Ba$_2$LaW$_2$N$_6$ in I4/mmm, No. 139 | r²SCAN | atomic volume 15.8 Å³ per atom